## triclinic potassium sodium cadmium telluride KNaCdTe2 (space group P-1)
DFT (PBE) results
B0: 14 GPa

## tetragonal La5Ru2Tl intermetallic (space group I4/mcm)
DFT (PBE) results
net spin moment: 0.00 Bohr magnetons per atom

## tetragonal TiNiZn intermetallic (space group I4mm)
r2SCAN meta-GGA results
net spin moment: 0.00 Bohr magnetons per atom

## tetragonal cesium silver hydride CsAgH2 (space group I4/mcm)
DD-RSH-CAM with spin-orbit coupling results
calculated minimum direct energy gap less the fundamental gap with the dielectric-dependent range-separated hybrid DD-RSH-CAM: 0.91 eV

## monoclinic rubidium barium nickel oxide RbBaNiO3 (space group P2_1/m)
r2SCAN+U results
V/N: 18.8 A^3/atom

## hexagonal Th7Co3 intermetallic (space group P6_3mc)
DFT-LDA results
ρ: 12.70 g/cm³
density of states at the Fermi energy: 1.13 per eV per atom

## rhombohedral potassium hexafluoroarsenate (space group R-3), compare: mixture
LDA against the same mixture results
ΔE_LDA vs. competing-phase mixture: -253 meV atom⁻¹

## Rb2MnBr4 (space group I4/mmm)
r2SCAN+rVV10 results
net spin moment: 0.00 Bohr magnetons per atom

## trigonal cesium lithium vanadium fluoride Cs2LiVF6 (space group P-3m1)
r2SCAN+U results
remark: the magnetic order is undecided
maximum on-site magnetic moment: 1.52 μ_B
magnetisation μ0M: 0.14 T
ferromagnetic stabilization energy relative to the lowest competing magnetic order: 0.0 meV per magnetic atom

## orthorhombic tantalum molybdenum carbide TaMoC (space group Pca2_1)
r2SCAN meta-GGA results
ρ: 12.26 g/cm³
cohesive energy Ec: 7.50 eV atom⁻¹
density of states at the Fermi energy: 0.43 per eV per atom

## cubic double perovskite BiF6KRb2
r2SCAN meta-GGA results
calculated direct band gap: 5.34 eV

## orthorhombic rhodium vanadate (space group Cmcm)
r2SCAN meta-GGA results
V/N: 10.3 A^3/atom